According to DFT (r2SCAN), V<sub>2</sub>TiC<sub>2</sub> (010) (space group Immm, No. 71) (6.0-Å-thick slab) has a mean distance to the nearest neighbour of 1.998 Å, a distance between the film's outermost nuclei of 4.234 Å and a shortest distance between two atoms of 1.922 Å.

At the DFT (r2SCAN) level, CoPd3Si4 (space group Pm) shows a lattice constant a of 5.468 Å, a lattice constant b of 3.376 Å and a lattice constant c of 6.023 Å.

According to r2SCAN+rVV10, Pb<sub>3</sub>TeO<sub>4</sub>I<sub>2</sub> (space group Amm2, No. 38) has a formation energy of -1.27 eV per atom.

At the DFT (PBEsol) level, Mo<sub>2</sub>WGe<sub>6</sub> (space group Fmmm, No. 69) shows a volume of 14.9 Å³ per atom.

At the hybrid DFT (HSE06) level, SnInCu<sub>6</sub> (space group P-6m2, No. 187) shows a density of states within about 0.4 eV of the Fermi level of 0.209 states/eV per atom.

According to vdW-DF2, InZnLa<sub>2</sub> (110) (space group P4/mmm, No. 123) (10.6-Å-thick slab) (remark: doubtful: it includes the strain energy of another functional's geometry) has a surface energy of 0.65 J/m².

At the DFT (PBEsol) level, IrSc<sub>6</sub>TeSe (space group P-62c, No. 190) shows a density of states within about 0.4 eV of the Fermi level of 1.024 states/eV per atom and an energy of mixing from Sc6IrTe2 and Sc6IrSe2 in the P-62m structure of 10.91 meV/atom.

At the hybrid DFT (HSE06) level, platinum on the nickel site (12-fold site) in Ni<sub>5</sub>ZrSi (space group P4/mmm, No. 123) (1/20 substitution) shows a density of states within about 0.4 eV of the Fermi level of 0.241 states/eV per atom.

At the DFT (PBEsol) level, AgW<sub>7</sub> (010) (space group Cmmm, No. 65) (11.1-Å-thick slab) shows a density of states within about 0.2 eV of the Fermi level of 0.730 states/eV per atom.

At the DFT (LDA) level, neutral tellurium on the scandium site (12-fold site) in Sc<sub>5</sub>Te<sub>4</sub> (space group I4/m, No. 87) (27-atom supercell) shows a density of states within about 0.4 eV of the Fermi level of 1.002 states/eV per atom.

At the DFT (r2SCAN) level, lead on the indium site in FeInB<sub>2</sub>O<sub>6</sub> (space group R-3, No. 148) (1/4 substitution) (remark: not the ground state) shows a net spin moment of the cell of 19 μB and a largest spin moment on one atom of 4.120 μB.

According to hybrid DFT (HSE06), a neutral Co-on-Rh antisite in TaRhCoZn (space group I-4m2) (32-atom cell, from the pure elements) (remark: doubtful: it includes the strain energy of another functional's geometry) has a formation energy of 1.69 eV.

According to hybrid DFT (HSE06), Mn substituting for Ti (site 1 of 6) in Ti5O9 (space group P-1) (1 in 10) (remark: doubtful: it includes the strain energy of another functional's geometry) has a substitution energy of 2.21 eV.

According to rMS-RPBEl, arsenic on the tellurium site in ZnAg<sub>2</sub>GeTe<sub>4</sub> (space group I-4, No. 82) (1/16 substitution) has a computed gap between filled and empty levels of 0.000 eV.

At the SCAN level, Al<sub>6</sub>RhNi<sub>2</sub>Co<sub>2</sub>Ru (space group Pmm2, No. 25) shows a net magnetic moment of 0.12 μB per atom.

At the vdW-DF2 level, a two-dimensional (2D) nanosheet of Sc<sub>2</sub>CF<sub>2</sub> (space group R-3m, No. 166) (2 layers thick) shows an electron affinity of 4.22 eV.